Simulation summary

[DFT (PBEsol)] asymmetric 71° grain boundary (0 -1 1)/(2 -3 1) in δ-Ni2Si (remark: not checked against measurements): grain boundary formation energy = 0.59 J m-2
[HSE06 ΔSCF on r2SCAN geometries] 4H-CSi, substitutional B impurity at the C site adjacent to a substitutional O impurity at the C site (B(C)–O(C)), 4H polytype, charge -1, on the C site with 4 Si at 1.89 Å, atom: Si with 2 C at 1.88 to 1.89 Å and 1 B at 1.99 Å, 2.0 Å from the defect (remark: such values missed their lab check; the frozen core may make Si's shifts 10 to 20% too large): silicon 2p core-electron binding energy minus its value at the same site in the defect-free lattice = -1.59 eV, Si 2p binding energy minus its site-averaged value in the defect-free lattice = -1.57 eV
[PBEsol ΔSCF on r2SCAN geometries] beta-N₄Si₃, Au interstitial defect (Auᵢ), charge +1, atom: N with 3 Si at 1.77 to 1.78 Å and 1 Au at 2.37 Å, 2.4 Å from the defect (remark: such values missed their lab check): nitrogen 1s core-electron binding energy minus its value at the same site in the defect-free lattice = 0.90 eV, N 1s binding energy minus its site-averaged value in the defect-free lattice = 1.00 eV
[HSE06 on r2SCAN geometries] a-Ga-Zn-O (cation ratio Ga:Zn = 1:1), Zn atom (bonded to 4 O at 1.92 to 2.02 Å), defect-free, quenched sample 2 (remark: such values missed their lab check; a learned potential made the glass): ⁶⁷Zn quadrupole coupling constant (C_Q) = -12.5 MHz
[DFT (PBEsol)] S solute atom at the Σ3 (112) symmetric tilt grain boundary about [11̄0] in fcc Cu, one solute atom per 0.63 nm² (remark: only its sign in r2SCAN was checked against measurements): Rice-Wang strengthening energy per solute atom (positive = strengthening, negative = embrittling), solute left at its as-cleaved site = -1.63 eV
[detailed balance with unit sticking on rev-vdW-DF2] MoOF₂ adsorbate on Mo(321) (remark: this method missed its lab check on binding energies; some starts fell apart, so it may be short-lived): log₁₀ of the desorption rate coefficient in s⁻¹ at 200 °C = -38.9, log₁₀ of the desorption rate coefficient in s⁻¹ at 300 °C = -28.8, log₁₀ of the desorption rate coefficient in s⁻¹ at 400 °C = -21.8
[detailed balance with unit sticking on rev-vdW-DF2] CpH adsorbed on Si-terminated tetragonal MoSi2(112) (remark: this method missed its lab check on binding energies): log₁₀ of the desorption rate coefficient in s⁻¹ at 200 °C = -0.4, log₁₀ of the desorption rate coefficient in s⁻¹ at 300 °C = 2.9, log₁₀ of the desorption rate coefficient in s⁻¹ at 400 °C = 5.1
[rev-vdW-DF2] ligand detachment on Al-terminated RuAl(100) (Al(N(CH₃)₂) → Al + N(CH₃)₂, all species adsorbed) (remark: this method missed its lab check): energy barrier for the surface reaction from the adsorbed initial state = 0.90 eV
[r2SCAN+rVV10] amorphous InGaZnO₄ with 6.9 OH per 100 Å² of surface, bis(ethylcyclopentadienyl)ruthenium adsorbed, 1.16 nm² cell (remark: crowded by its periodic images; one patch of a glass that a learned potential made; the slab has a lower form): adsorption-induced dipole moment per cell, positive if its positive end points away from the surface = 0.26 e Å, zero-point correction to the adsorption energy, ΔE_ZPE = 0.04 eV, ΔS_ads (harmonic, 250 °C, 1 bar) = -191 J/(mol K)
[DFT (r2SCAN)] amorphous In-Ga-Zn-O (In:Ga:Zn = 2:1:1), O atom (bonded to 2 In and 1 Ga; 3.87 Å from the defect) at an O vacancy (charge 0; the missing O was bonded to 2 In and 2 Zn; nearest metals In at 1.3 Å, In at 1.8 Å, Zn at 2.3 Å, Zn at 2.7 Å and Ga at 3.5 Å) (remark: such values missed their lab check; a learned potential made the glass; includes a lasting rearrangement of the glass): ¹⁷O QCC (C_Q) = 5.69 MHz, quadrupole asymmetry parameter η = 0.13
[ωB97M-V/C-PCM//B3LYP-D4] the aqueous cleavage of the Si-H bond of SiH(SiH3)2-H (a cluster model of silicon) by HF with acetic acid, 3 further explicit waters, etchant at 1 mol/L, its parts already together, associative path (remark: this method missed its lab check): Gibbs free energy barrier at 25 °C (largest rise from the reactants or any preceding minimum) = 102.8 kJ mol⁻¹, log10 of the Eyring rate constant per bond (s⁻¹) at 25 °C and 1 M preassociated etchant = -5.2
[rev-vdW-DF2//r2SCAN+rVV10] alpha-cristobalite SiO₂ (101) surface, single silanol coverage 4.9 /nm², reaction Zn-O-H* + Hf(NMe2)4 → Zn-O-Hf(NMe2)3* + HNMe2 (next cycle's ligand exchange; following O-H* + ZnMe2 → O-ZnMe* + CH4 and then O-ZnMe* + H2O → O-Zn(OH)* + CH4; the grafted Zn is bonded to one O and one OH of the surface), 1.63 nm² cell (remark: not checked against measurements): ΔE_ads before reaction (negative if bound) = -1.75 eV, net reaction energy including product desorption, from separated reactants to separated products = -1.36 eV, ΔE_rxn from the separated reactants to the adsorbed products, prior to desorption = -2.52 eV, desorption energy of the gaseous product = 1.16 eV
[rev-vdW-DF2 on r2SCAN+rVV10 geometries] amorphous ZrSiO4, reaction Si-O + H2O → Si-OH + H-O of one molecule with one Si-O bond, at one 1.62 Å bond picked for a low product, with the attacked Si bonded to 4 O, and the leaving O to 1 Si and 2 Zr at angles of 90° and 171° to the bond (remark: not checked against measurements; a learned potential made the glass; other bonds change too; the search is unsure in glasses with a metal): energy of the pre-reaction complex relative to the gas-phase molecule and the bare glass = -0.53 eV
[DD-PBE0] interstitial H in amorphous In-Ga-O with an In/Ga atomic ratio of 1/2, mean over sites (remark: a learned potential made the glass; not checked against measurements; in r2SCAN it would probably ionise first at some sites): easiest single-hop barrier for hydrogen migration among the metal cations, charge state -1 = 0.92 eV
[r2SCAN+rVV10] one Ir atom on suspended graphene with a C mono-vacancy under 4% tensile biaxial strain, at the transition state for passing through: d_⊥ from the sheet mid-plane = 0.00 Å, Q_B(Ir) = 0.42 e, site-projected moment of Ir (Hirshfeld scheme) = 0.00 μB, N↑ − N↓ = 0 μB, d_min(Ir–C) = 1.80 Å, deformation energy of the sheet = 0.70 eV
[PBEsol on r2SCAN geometries] Cu on Ru's site in amorphous Ru72B28, mean over sites (remark: not checked against measurements; a learned potential made the glass; some hops differ from the host atom's; sites were chosen for an easy hop of the host's atom): binding energy to a neighboring Ru vacancy (positive = attractive) = 0.05 eV